First-principles data

Task: estimate the optB86b-vdW result for untwisted double-layer MoS$_2$ with staggered AbA BcB stacking order (P = 8 GPa along the layer normal, ABC notation starting at the bottom, uppercase for anion sites) (remark: not checked against measurements; sensitive to the choice of valence shells).
Answer: vertical distance between the nearest atomic planes of adjacent layers 2.536 Å

Task: estimate the ωB97M-V//ωB97X-D3(BJ) result for the gas-phase dissociative ionization e⁻ + Al(acac)3 → Al(acac)2⁺ + acac + 2 e⁻ (acac: acetylacetonato) (remark: not checked against measurements).
Answer: thermochemical onset at 0 K 9.06 eV

Q: What does B3LYP-D4/C-PCM give for the fifth intermediate in the aqueous cleavage of the Si-N bond of Si(NH2)3-NHSiH3 (a cluster model of silicon nitride) by HF with H3O⁺ (3 further explicit waters, etchant at 1 mol/L, its parts already together, associative path; at this point: adduct)?
A: The Si–N(leaving group) distance is 2.003 Å.

Q: What does ωB97M-V//r2SCAN+rVV10 give for AlMe3 adsorbed on hydroxylated bixbyite Y2O3(111), with 3.1 bridging OH per nm² (0.52 intact molecules per nm²) (remark: not checked against measurements)?
A: The adsorption energy referenced to ½ (AlMe3)2 is -2.31 eV.

Q: What does a collision-limit estimate on ωB97M(2)//PBE0-D3(BJ) give for the gas-phase reaction [InH]2 → 2 InH (remark: not checked against measurements)?
A: The common logarithm of an upper bound on the high-pressure-limit rate constant in s⁻¹ at 200 °C is 3.4, the common logarithm of an upper bound on the high-pressure-limit rate constant in s⁻¹ at 300 °C is 5.5 and the common logarithm of an upper bound on the high-pressure-limit rate constant in s⁻¹ at 400 °C is 7.0.

Q: What does ωB97M-V//r2SCAN+rVV10 give for MeNH2 adsorbed on α-cristobalite SiO2(101) with 4.9 single silanols per nm² (0.61 intact molecules per nm²) (remark: the same calculation in r2SCAN+rVV10 missed its lab check)?
A: The adsorption energy, negative when adsorption is favourable is -0.79 eV.

Q: What does r2SCAN give for cleavage along a (111) plane doped with Ge at Si sites in cubic Si (silicon) (Fd$\bar{3}$m) (Ge coverage 1.95 atoms nm⁻² or 1 per 4 primitive 1×1 cells, no net cell charge, cleavage through a 2.36 Å interlayer gap)?
A: The energy per unit area to pull the two half-crystals rigidly apart by 2.2 Å is 3.003 J/m2 and the energy per unit area to pull the two halves far apart without relaxation is 3.143 J/m2.

Task: estimate the r2SCAN result for Cu self-diffusion along the coincidence interface of Cu(111) with Al-terminated α-Al2O3(0001) (lattices matched 13:4 by surface cells, in-plane rotation 13.9°, Al$_2$O$_3$ lattice strained to fit by -4.2% and -4.2%) (remark: this method missed its lab check; an idealized interface; metastable, as the host can rebuild around the defect; the cell's two interfaces act on each other across the thin layer).
Answer: Cu self-interstitial migration energy along [$\bar{1}$01] 0.57 eV and Cu self-interstitial migration energy along [1$\bar{2}$1] 0.57 eV

Task: estimate the r2SCAN result for Cr at the hcp Ru Σ7 (21$\bar{3}$0)[0001] symmetric tilt GB (lowest-energy site, one solute atom per 0.61 nm²).
Answer: nearest Ru neighbor distance of the Cr solute 2.64 Å, Q$_{Bader}$(Cr solute) 0.90 e, magnetic moment of the Cr solute (Hirshfeld) 3.12 μ_B and V$_{Voronoi}$ of the Cr solute 16.9 Å³

Q: What does HSE06 ΔSCF give for a Si atom (bonded to 3 O at 1.66 to 1.68 Å and 1 Si at 2.56 Å; 1.5 Å from the defect's centre; 2.4 Å into the amorphous SiO2 from the Si/SiO2 interface at the channel's lower face) at an O vacancy (charge 0; 1.3 Å into the amorphous SiO2 from the Si/SiO2 interface at the channel's lower face) in a stack of HfO$_2$/SiO$_2$/(001) Si heterostructure (remark: atoms' shifts narrowly missed their lab check; one small model of the interface; the frozen core made Si's shifts 12% too large in test molecules)?
A: The Si 2p binding energy shift with respect to the same atom without the defect is -1.08 eV.

Task: estimate the r2SCAN+rVV10 result for one Pd atom on a free-standing pristine PtSe$_2$ monolayer with the octahedral 1T structure (remark: this method missed its lab check; may not be converged).
Answer: transition-state energy for penetration relative to the free atom -0.36 eV and ΔE$_{TS}$ for passing through the sheet (ref. bulk Pd) 4.08 eV

Q: What does transition-state theory on RPBE with rev-vdW-DF2's prefactor give for one adsorbed Al atom on the bare (110) surface of RuAl (remark: the same calculation in r2SCAN+rVV10 missed its lab check on barriers)?
A: The single-path hopping rate in the most favorable direction at 25 °C is 12 s⁻¹, the single-path hopping rate in the most favorable direction at 100 °C is 3200 s⁻¹, the single-path hopping rate in the most favorable direction at 250 °C is 1.9e+06 s⁻¹ and the single-path hopping rate in the most favorable direction at 400 °C is 6.6e+07 s⁻¹.

Task: estimate the ωB97M-V/SMD//B3LYP-D4 result for hydrolytic cleavage of the silicon–oxygen bond of the SiO$_2$ model compound SiF$_3$-OSi(OH)F$_2$ by H2O in an aqueous medium (associative mechanism, in pure water, 3 extra water molecules treated explicitly) (remark: this method missed its lab check; the change with temperature is unreliable).
Answer: Gibbs free energy barrier at 80 °C (largest rise from the reactants or any preceding minimum) 27.9 kJ/mol, log10 k (Eyring, per bond, k in s⁻¹, 80 °C, pure water) 8.7, Gibbs free energy barrier at 160 °C (largest rise from the reactants or any preceding minimum) 43.1 kJ/mol and log10 k (Eyring, per bond, k in s⁻¹, 160 °C, pure water) 7.8

Task: estimate the HISS result for a Ga dangling bond (backed by three N) with Ge in place of the Ga near the interface of SiO2 on the polar faces of GaN (0.7 Å from the SiO$_2$/Ga-face GaN(0001) interface (interface 1), on the GaN side) (remark: one site in one model; the same calculation in HSE06 missed its lab check).
Answer: thermodynamic charge transition level ε(+2/+1) referenced to the GaN valence band maximum 1.54 eV and thermodynamic charge transition level ε(+1/0) referenced to the GaN valence band maximum 2.35 eV

Q: What does B2GP-PLYP-D3(BJ)//ωB97X-D3(BJ) give for the gas-phase dissociative electron attachment e⁻ + SnHCl3 → SnHCl2 + Cl⁻ (remark: not checked against measurements)?
A: The thermochemical onset at 0 K is 0.18 eV.

Task: estimate the scalar-relativistic r2SCAN result for a pair of neutral B and Cr atoms in vacuum (state: lowest found, energy reference: free atoms) (remark: not checked against measurements).
Answer: interatomic potential energy U(r) at r = 0.1 Å 8767.4 eV, interatomic potential energy U(r) at r = 0.125 Å 6148.9 eV, interatomic potential energy U(r) at r = 0.15 Å 4524.7 eV, interatomic potential energy U(r) at r = 0.2 Å 2649.6 eV, interatomic potential energy U(r) at r = 0.25 Å 1650.8 eV and interatomic potential energy U(r) at r = 0.3 Å 1081.8 eV

Task: estimate the rev-vdW-DF2//PBE0-D3(BJ) result for the gas-phase reaction CH2CCHC(CH2)OH → CH2CCHCCH + H2O (remark: not checked against measurements).
Answer: ΔH$_{rxn}$ at 298 K 142.1 kJ/mol

Q: What does HSE06 give for V_O with 2 added F near the a-Al$_2$O$_3$/a-InGaZn$_4$O$_7$ interface (1.0 Å into the a-InGaZn$_4$O$_7$ from interface 1) (remark: one site in one model; shallow levels aren't counted)?
A: The Fermi-level-independent charge state in the band gap of amorphous InGaZn$_4$O$_7$ is 0.00 e.

Task: estimate the r2SCAN result for an O atom (bonded to 3 In and 1 Zn at 2.05 to 2.28 Å) in amorphous In-Zn oxide (In:Zn = 5:1) (defect-free, quenched sample 1) (remark: such values missed their lab check; a learned potential made the glass).
Answer: oxygen-17 quadrupolar coupling C_Q -2.98 MHz and EFG tensor asymmetry 0.57

Task: estimate the ωB97M-V/C-PCM//B3LYP-D4 result for the aqueous reaction SiH3F + H2O → SiH2F(OH) + H2 (undissociated molecules at 1 mol/L in pure water, no explicit solvent) (remark: checked against only a few measurements).
Answer: Gibbs free energy of reaction at 25 °C -93.3 kJ/mol

Task: estimate the HSE06 result for near-interfacial V_O in an amorphous Al$_2$O$_3$/In$_3$GaZn$_2$O$_8$ bilayer, both layers amorphous (4.2 Å from interface 2 in a-In$_3$GaZn$_2$O$_8$, coordinated by 3 In) (remark: one site in one model; one charge is only metastable; the glass itself may hold the carrier; the defect moves or rebonds away from this site; not converged with the cell's size; a lower structure may be missing; this method missed its lab check; includes rebonding).
Answer: mass-weighted distortion ΔQ (+2/0) 31.5 amu^½ Å

Task: estimate the r2SCAN + T-matrix result for oxygen on the nitrogen site (O$_{N}$) in β-silicon nitride (N 2c site on the threefold axis, -1 charge state) (remark: not checked against measurements; the defect's scattering is probably a little low; a weak resonance can come from the cell's size; this method makes the pure crystal's conductivity far too high).
Answer: resonance frequency for phonon scattering 5.5 THz

Task: estimate the HSE06 result for defect complex of an oxygen vacancy and an added hydrogen atom near the a-HfO$_2$/a-InGa$_3$Zn$_2$O$_8$ heterointerface (0.7 Å into the a-InGa$_3$Zn$_2$O$_8$ from interface 1) (remark: one site in one model; one charge is only metastable; the passivant doesn't stay bonded at the defect; its depth differs with its charge; this method missed its lab check).
Answer: thermodynamic transition level ε(+3/+2) relative to the valence band maximum of amorphous InGa$_3$Zn$_2$O$_8$ 4.38 eV and thermodynamic transition level ε(+3/+1) relative to the valence band maximum of amorphous InGa$_3$Zn$_2$O$_8$ 3.13 eV

Task: estimate the r2SCAN+rVV10 result for the reaction Si-N + H2O → Si-OH + H-N of one molecule with one Si-N bond in amorphous SiBCN with 8% H (modelled as Si28B24N54C8H10) (at one 1.71 Å bond picked as typical, with the attacked Si bonded to 3 N and 1 C, and the leaving N to 1 H and 2 Si at angles of 114° and 128° to the bond, with the molecule beside it, before it reacts) (remark: the glass is a bond-switching model).
Answer: Si···N separation of the attacked centre and the leaving atom 1.71 Å, interatomic distance from the attacked Si center to the O of the reacting molecule 4.91 Å, r(O_mol···H_transferred) 0.97 Å and interatomic distance between the departing N and the migrating H 3.02 Å

Task: estimate the ωB97M-V//ωB97X-D3(BJ) result for the gas-phase ion-pair formation e⁻ + SiF(NMe2)2 → SiF(NMe2)⁺ + NMe2⁻ + e⁻ (remark: not checked against measurements).
Answer: thermochemical onset at 0 K 10.21 eV

Q: What does LC-ωPBE-D3(BJ)/SMD//B3LYP-D4 give for aqueous-phase Si–N bond scission by F⁻/NH$_4$⁺ in the SiN_x model cluster SiF$_3$-NHSiH$_3$ (microsolvated by 3 additional H2O, c(preassociated etchant) = 1 mol/L, associative path) (remark: this method missed its lab check; in ωB97M-V/SMD it lies below a neighboring minimum, so is no barrier from that side)?
A: The ΔG(separated reactants → transition state 2) for forming the Si–O bond at 25 °C is 10.9 kJ/mol and the G$_{rel}$ of the 4th TS (2 hydrogen transfers, 25 °C, zero at separated reactants) is -31.5 kJ/mol.

Task: estimate the LC-ωPBE result for a Si dangling bond (backed by two Si and one Ge, a model of the Pb1 centre) near the interface of SiO2 on Si0.5Ge0.5(001) strained to Si (1.0 Å into the Si0.5Ge0.5 from interface 1, total charge 0, reaction: Si• + H2 → Si-H + H) (remark: one path at one site in one model; the same calculation in HSE06 missed its lab check).
Answer: initial-state energy relative to the isolated neutral dangling bond and gas-phase H$_2$ 0.12 eV, apparent activation energy relative to the separated neutral dangling bond and gas-phase H$_2$ 1.32 eV, final-state energy relative to the isolated neutral dangling bond and gas-phase H$_2$ 1.12 eV and ΔE$_{rxn}$ (separated reactants → separated products) 1.09 eV

Q: What does PBEsol give for iodine on the arsenic site (I$_{As}$) in ZB gallium(III) arsenide (charge state +2)?
A: The I self-force constant (same in all directions) is 4.0 eV/Å².

Q: What does LDA give for P42/nmc tetragonal Hf$_{0.5}$Zr$_{0.5}$O$_2$:(Nb,N), Nb on 6.25% of cation sites, N on 3.12% of anion sites (zero pressure, one Hf$_{15}$Zr$_{15}$Nb$_2$O$_{62}$N$_2$ SQS) (remark: the same calculation in r2SCAN+rVV10 missed its lab check; functionals disagree widely)?
A: The mean static k value at fixed strain is 47.6, the lowest eigenvalue of the clamped static dielectric tensor is 19.8, the intermediate principal value of the clamped static dielectric tensor is 58.4 and the ε$_{max}$^S (static, largest principal value) is 64.4.

Q: What does transition-state theory with Eckart tunneling on PW6B95-D3(BJ)//ωB97X-D3(BJ) give for the gas-phase abstraction RuF5 + H → RuF4 + HF (remark: not checked against measurements; overstated, as the saddle lies below the reactants)?
A: The decadic logarithm of the reaction rate constant in cm³ per molecule per second at 100 °C in the high-pressure limit is -8.7, the decadic logarithm of the reaction rate constant in cm³ per molecule per second at 200 °C in the high-pressure limit is -8.7, the decadic logarithm of the reaction rate constant in cm³ per molecule per second at 300 °C in the high-pressure limit is -8.7 and the decadic logarithm of the reaction rate constant in cm³ per molecule per second at 400 °C in the high-pressure limit is -8.9.

Task: estimate the rev-vdW-DF2//r2SCAN+rVV10 result for the reaction SnCl4 → SnCl3* + Cl* on a-HfO$_2$ (6.7 OH/nm²) (surface cell area 1.19 nm²) (remark: r2SCAN+rVV10 missed its lab check on barriers; one patch of a glass that a learned potential made).
Answer: activation barrier relative to the adsorbed state 0.87 eV and saddle-point energy relative to the isolated reactants -0.88 eV

Task: estimate the LAK on r2SCAN geometries result for an H on metal at interstitial H (charge -1) in In-Ga-Zn oxide (amorphous, 1:3:6 metal atomic ratio) (remark: such values missed their lab check, which had only other elements; a learned potential made the glass; some sites include a lasting rearrangement of the glass; most sites probably have a lower form).
Answer: absolute ²H quadrupole coupling constant C_Q, averaged over 16 sites 0.067 MHz, min. absolute ²H QCC (C_Q, 16 sites) 0.048 MHz, maximum magnitude of the ²H quadrupolar coupling constant C_Q over 16 sites 0.080 MHz, ²H C_Q magnitude std. dev. (1σ, 16 sites) 0.012 MHz, size of the quadrupole coupling C_Q of ²H (mean over the 4 sites where it's bonded to 1 Ga and 1 Zn) 0.065 MHz and size of the quadrupole coupling C_Q of ²H (mean over the 6 sites where it's bonded to 2 Zn) 0.061 MHz